beta-Ga2O3 in C2/m, Y dopant on a Ga site (Y_Ga), neutral defects on octahedrally coordinated Ga sites at 1×10²⁰ cm⁻³ | r2SCAN + T-matrix and Boltzmann transport (remark: this method missed its lab check) | mean phonon-defect scattering rate from the force-constant change alone (1.5 THz) 2.1 ns⁻¹ | mean phonon-defect scattering rate from the force-constant change alone (2 THz) 12 ns⁻¹ | mean phonon-defect scattering rate from the force-constant change alone (3 THz) 74 ns⁻¹ | mean phonon-defect scattering rate from the force-constant change alone (4 THz) 63 ns⁻¹ | mean phonon-defect scattering rate from the force-constant change alone (6 THz) 45 ns⁻¹
wurtzite GaN in P63mc, S on N's site, charge +1, no free-carrier scattering, 1e20 defects/cm³ | r2SCAN + T-matrix and Boltzmann transport (remark: this method missed its lab check on dopants that give free carriers; the defect's scattering is probably a little low) | mean phonon-defect scattering rate from the force-constant change alone (1 THz) 0.015 ns⁻¹ | mean phonon-defect scattering rate from the force-constant change alone (1.5 THz) 0.089 ns⁻¹ | mean phonon-defect scattering rate from the force-constant change alone (2 THz) 0.36 ns⁻¹ | mean phonon-defect scattering rate from the force-constant change alone (3 THz) 4.2 ns⁻¹ | mean phonon-defect scattering rate from the force-constant change alone (4 THz) 57 ns⁻¹ | mean phonon-defect scattering rate from the force-constant change alone (6 THz) 38 ns⁻¹
zincite (ZnO), As dopant on a Zn site (As_Zn), q = +3, n_def = 1 × 10²⁰ cm⁻³, no scattering by free carriers | PBEsol (partly with r2SCAN force constants) + T-matrix and Boltzmann transport (remark: the same calculation in r2SCAN missed its lab check on dopants that give free carriers; the defect's scattering is probably a little low; the longest shear waves are probably too slow) | mean phonon-defect scattering rate from the force-constant change alone (0.5 THz) 0.051 ns⁻¹ | mean phonon-defect scattering rate from the force-constant change alone (1 THz) 0.76 ns⁻¹
cubic BAs in F-43m, Sn dopant on an As site (Sn_As), q = -1, n_def = 1 × 10²⁰ cm⁻³, no scattering by free carriers | PBEsol (partly with r2SCAN force constants) + T-matrix and Boltzmann transport (remark: the same calculation in r2SCAN missed its lab check on dopants that give free carriers) | mean phonon-defect scattering rate from the force-constant change alone (1.5 THz) 0.021 ns⁻¹ | mean phonon-defect scattering rate from the force-constant change alone (2 THz) 0.068 ns⁻¹ | mean phonon-defect scattering rate from the force-constant change alone (3 THz) 0.64 ns⁻¹ | mean phonon-defect scattering rate from the force-constant change alone (4 THz) 9.2 ns⁻¹ | mean phonon-defect scattering rate from the force-constant change alone (6 THz) 15 ns⁻¹ | mean phonon-defect scattering rate from the force-constant change alone (8 THz) 7.9 ns⁻¹
4H-SiC, Te dopant on a C site (Te_C), 4H polytype, quasi-cubic C site, charge q = 0, defect density 1 × 10²⁰ cm⁻³ | r2SCAN + T-matrix and Boltzmann transport (remark: this method missed its lab check) | mean phonon-defect scattering rate from the force-constant change alone (2 THz) 0.11 ns⁻¹ | mean phonon-defect scattering rate from the force-constant change alone (3 THz) 0.64 ns⁻¹ | mean phonon-defect scattering rate from the force-constant change alone (4 THz) 2.5 ns⁻¹ | mean phonon-defect scattering rate from the force-constant change alone (6 THz) 53 ns⁻¹ | mean phonon-defect scattering rate from the force-constant change alone (8 THz) 160 ns⁻¹ | mean phonon-defect scattering rate from the force-constant change alone (12 THz) 120 ns⁻¹
wurtzite AlN, Ge dopant on an Al site (Ge_Al), q = -1, n_def = 1 × 10²⁰ cm⁻³, no scattering by free carriers | HSE06 (partly with r2SCAN force constants) + T-matrix and Boltzmann transport (remark: the same calculation in r2SCAN missed its lab check on dopants that give free carriers; the defect's scattering is probably a little low) | mean phonon-defect scattering rate from the force-constant change alone (2 THz) 7.1 ns⁻¹ | mean phonon-defect scattering rate from the force-constant change alone (3 THz) 160 ns⁻¹ | mean phonon-defect scattering rate from the force-constant change alone (4 THz) 290 ns⁻¹ | mean phonon-defect scattering rate from the force-constant change alone (6 THz) 77 ns⁻¹ | mean phonon-defect scattering rate from the force-constant change alone (8 THz) 110 ns⁻¹ | mean phonon-defect scattering rate from the force-constant change alone (12 THz) 120 ns⁻¹
ZB InP, N dopant on a P site (N_P), uncharged defects, concentration 1×10^20 cm^-3 | HSE06 (partly with r2SCAN force constants) + T-matrix and Boltzmann transport (remark: the same calculation in r2SCAN missed its lab check) | mean phonon-defect scattering rate from the force-constant change alone (0.5 THz) 0.0049 ns⁻¹ | mean phonon-defect scattering rate from the force-constant change alone (1 THz) 0.17 ns⁻¹ | mean phonon-defect scattering rate from the force-constant change alone (1.5 THz) 2.5 ns⁻¹ | mean phonon-defect scattering rate from the force-constant change alone (2 THz) 21 ns⁻¹ | mean phonon-defect scattering rate from the force-constant change alone (3 THz) 90 ns⁻¹
diamond (C), substitutional F atom (F_C), 1 × 10²⁰ cm⁻³ defects in the +2 charge state, 1 unpaired electron each, excluding scattering by free carriers | HSE06 (partly with r2SCAN force constants) + T-matrix and Boltzmann transport (remark: the same calculation in r2SCAN missed its lab check on dopants that give free carriers; leaves out scattering by the defect's spin or reorientation; from a small supercell, whose images affect the defect strongly) | mean phonon-defect scattering rate from the force-constant change alone (4 THz) 0.78 ns⁻¹ | mean phonon-defect scattering rate from the force-constant change alone (6 THz) 5.0 ns⁻¹ | mean phonon-defect scattering rate from the force-constant change alone (8 THz) 29 ns⁻¹ | mean phonon-defect scattering rate from the force-constant change alone (12 THz) 160 ns⁻¹ | mean phonon-defect scattering rate from the force-constant change alone (16 THz) 150 ns⁻¹ | mean phonon-defect scattering rate from the force-constant change alone (24 THz) 120 ns⁻¹
B1 MgO, C dopant on an O site (C_O), defect conc. 1E20/cm³, zero charge, 2 unpaired e⁻ | HSE06 (partly with r2SCAN force constants) + T-matrix and Boltzmann transport (remark: the same calculation in r2SCAN missed its lab check; leaves out scattering by the defect's spin or reorientation; the change in the bonds probably reaches beyond the atoms calculated) | mean phonon-defect scattering rate from the force-constant change alone (2 THz) 0.40 ns⁻¹ | mean phonon-defect scattering rate from the force-constant change alone (3 THz) 2.2 ns⁻¹ | mean phonon-defect scattering rate from the force-constant change alone (4 THz) 7.7 ns⁻¹ | mean phonon-defect scattering rate from the force-constant change alone (6 THz) 43 ns⁻¹ | mean phonon-defect scattering rate from the force-constant change alone (8 THz) 92 ns⁻¹ | mean phonon-defect scattering rate from the force-constant change alone (12 THz) 120 ns⁻¹
β-Si3N4, P dopant on a Si site (P_Si), q = +1, n_def = 1 × 10²⁰ cm⁻³, no scattering by free carriers | HSE06 (partly with r2SCAN force constants) + T-matrix and Boltzmann transport (remark: the same calculation in r2SCAN missed its lab check on dopants that give free carriers; the defect's scattering is probably a little low; this method makes the pure crystal's conductivity far too high) | mean phonon-defect scattering rate from the force-constant change alone (2 THz) 0.032 ns⁻¹ | mean phonon-defect scattering rate from the force-constant change alone (3 THz) 0.40 ns⁻¹ | mean phonon-defect scattering rate from the force-constant change alone (4 THz) 0.67 ns⁻¹ | mean phonon-defect scattering rate from the force-constant change alone (6 THz) 3.8 ns⁻¹ | mean phonon-defect scattering rate from the force-constant change alone (8 THz) 13 ns⁻¹ | mean phonon-defect scattering rate from the force-constant change alone (12 THz) 26 ns⁻¹
zinc-blende AlAs, vanadium dopant on an Al site, defect conc. 1E20/cm³, zero charge, 2 unpaired e⁻ | PBEsol (partly with r2SCAN force constants) + T-matrix and Boltzmann transport (remark: the same calculation in r2SCAN missed its lab check; leaves out scattering by the defect's spin or reorientation) | mean phonon-defect scattering rate from the force-constant change alone (0.5 THz) 0.018 ns⁻¹ | mean phonon-defect scattering rate from the force-constant change alone (1 THz) 0.35 ns⁻¹ | mean phonon-defect scattering rate from the force-constant change alone (1.5 THz) 2.3 ns⁻¹ | mean phonon-defect scattering rate from the force-constant change alone (2 THz) 12 ns⁻¹ | mean phonon-defect scattering rate from the force-constant change alone (3 THz) 30 ns⁻¹ | mean phonon-defect scattering rate from the force-constant change alone (4 THz) 28 ns⁻¹
sapphire (Al2O3), Zr dopant on an Al site (Zr_Al), q = +1, n_def = 1 × 10²⁰ cm⁻³, no scattering by free carriers | PBEsol (partly with r2SCAN force constants) + T-matrix and Boltzmann transport (remark: the same calculation in r2SCAN missed its lab check on dopants that give free carriers; the defect's scattering is probably a little low) | mean phonon-defect scattering rate from the force-constant change alone (2 THz) 0.53 ns⁻¹ | mean phonon-defect scattering rate from the force-constant change alone (3 THz) 3.2 ns⁻¹ | mean phonon-defect scattering rate from the force-constant change alone (4 THz) 14 ns⁻¹ | mean phonon-defect scattering rate from the force-constant change alone (6 THz) 160 ns⁻¹ | mean phonon-defect scattering rate from the force-constant change alone (8 THz) 110 ns⁻¹ | mean phonon-defect scattering rate from the force-constant change alone (12 THz) 110 ns⁻¹